Simulation summary

| formula | symmetry | method | CIELAB lightness L* | a* (CIELAB colour) | CIE b* | CIELAB chroma C* |
|---|---|---|---|---|---|---|
| ZnAl₅ | No. 123 | r²SCAN | 95 | -2 | -1 | 2 |
| YScSe₂ | No. 166 | r²SCAN | 75 | 2 | 48 | 49 |
| SrAg₂In₅ | No. 71 | r²SCAN | 89 | -1 | 5 | 5 |
| Nb₃MoIr₄ | No. 47 | r²SCAN | 80 | -1 | -3 | 3 |
| La2Ni2Zn3Al | Cm | r²SCAN | 80 | -1 | -1 | 2 |
| Sr₂Pd₄CuGa₃ | No. 115 | r²SCAN | 82 | 1 | 9 | 9 |
| La₃Rh₂Ga₃ | No. 12 | r²SCAN | 79 | 0.00 | 5 | 5 |
| MoAl | No. 227 | r²SCAN | 76 | 11 | 2 | 11 |
| La₄Ag₂N | No. 139 | r²SCAN | 76 | 1 | 5 | 5 |
| CaYCuZn | No. 216 | r²SCAN | 66 | 6 | -5 | 8 |
| AgSe₄ | No. 14 | r²SCAN+rVV10 | 79 | -2 | 13 | 13 |
| Mg₂NiSi₂ | No. 12 | r²SCAN | 73 | 1 | -8 | 8 |
| MgPt₂In | No. 25 | r²SCAN | 82 | -2 | 7 | 7 |
| Ba3SrZn8 | P3m1 | r²SCAN | 81 | -2 | 0.00 | 2 |
| Sc3SnN | Pm-3m | r²SCAN | 65 | 3 | -1 | 3 |
| Ti₂Ta₄W | No. 2 | r²SCAN | 76 | 4 | 2 | 4 |
| ScTiCu4Ga2 | P4/mmm | r²SCAN | 69 | 7 | -3 | 7 |
| ThIrGa | No. 189 | r²SCAN | 75 | 4 | -2 | 5 |
| Ca₂LaAu₆ | No. 191 | r²SCAN | 76 | -4 | 12 | 13 |
| Zr5Ge3N | P63/mcm | r²SCAN | 74 | 2 | 0.00 | 2 |
| ScMoC2 | R-3m | r²SCAN | 75 | -3 | 6 | 7 |
| MgInSn₂ | No. 123 | r²SCAN | 93 | -1 | -1 | 1 |
| ZrPdAgZn | No. 216 | r²SCAN | 72 | -4 | 6 | 7 |
| Bi₃O₅ | No. 12 | r²SCAN | 49 | 0.00 | -6 | 6 |
| BaRuSb₂ | No. 63 | r²SCAN+rVV10 | 71 | -3 | 3 | 4 |
| Mg5Rh6As | Immm | r²SCAN | 79 | 0.00 | 3 | 3 |
| YBi₂SbO₈ | No. 65 | r²SCAN | 47 | -4 | -4 | 5 |
| La8GeAs3Te4 | R-3m | r²SCAN+rVV10 | 60 | -6 | -5 | 7 |
| Ca₂Ag₂Au₃ | No. 12 | r²SCAN | 86 | -2 | 8 | 8 |
| YCuPb | No. 186 | r²SCAN | 80 | 0.00 | 7 | 7 |
| MgIr₂Al₃ | No. 65 | r²SCAN | 71 | 5 | 15 | 16 |
| NbPtAu | No. 63 | r²SCAN | 81 | 2 | 6 | 6 |